According to HSE12, the (100) surface of SrMoO4 (space group Cmcm) (3.8 Å film) has a computed E_gap of 6.45 eV.
According to mBEEF, the (100) surface of YbCr2Si2 (space group I4/mmm) (7.4 Å film) (remark: doubtful; 4f levels left out) has a computed E_gap of 0.00 eV.
At the r2SCAN+rVV10 level, Au3Ag (space group P63/mmc, no. 194) shows a computed E_gap of 0.00 eV.
At the HSE06 level, a (100) slab of Sc2Mn2CSi2 (space group I4/mmm, no. 139) (7.5 Å film) shows a computed E_gap of 0.00 eV.
At the HSE06 level, La2CuAuIn6 (space group Amm2, no. 38) shows a computed E_gap of 0.00 eV.
According to HSE06, a (11-20) slab of MgCN2 (space group P63/mmc, no. 194) (8.1 Å film) has a computed E_gap of 4.28 eV.
According to PBEsol, In2AlP2Sb (space group Cm, no. 8) (remark: doubtful: it relaxed to a cell whose proportions differ from the given one's by over 8%) has a computed E_gap of 0.60 eV.
At the HSE06 level, ordered Mg0.4Cd0.6S0.2Se0.8 (space group R3m, no. 160) shows a computed E_gap of 2.02 eV.
According to r2SCAN, a (010) slab of TaRh6Pt5 (space group Cmmm, no. 65) (5.8 Å film) has a computed E_gap of 0.00 eV.
According to PBEsol, a (10-10) slab of CoAl6Ge2 (space group P-62m, no. 189) (11.5 Å film) has a computed E_gap of 0.00 eV.
At the LDA level, a freestanding sheet of ordered Sn0.5Ge0.5S0.75Se1.25 (space group Pm, no. 6) (1 layer) shows a computed E_gap of 0.36 eV.
According to PBEsol+D3(BJ), a freestanding sheet of Ca2SCl2 (space group R-3m, no. 166) (1 layer) has a computed E_gap of 3.63 eV.
At the HSE06 level, WMo8 (space group I4/mmm, no. 139) shows a computed E_gap of 0.00 eV.
According to HSE12s, a (11-20) slab of CdAlSbSe (space group R3m, no. 160) (6.5 Å film) has a computed E_gap of 1.48 eV.
At the PBEsol level, a (11-20) slab of ordered Sc2In0.5Ga0.5N (space group P-6m2, no. 187) (8.0 Å film) shows a computed E_gap of 0.00 eV.
According to PBEsol, a (110) slab of RhAl4Ge (space group I41/amd, no. 141) (4.2 Å film) has a computed E_gap of 0.00 eV.